Calculated properties

Compound  Space group  Case  Theory  Result
TiTaC  Imma  +2.25% biaxial strain in the (001) plane, other dimensions held  DFT-PBEsol  calculated energy gap 0.0 eV
MoNiSiGe  Pmm2, orthorhombic  -  PET-OMat-S (machine-learned potential)  K_0 167 GPa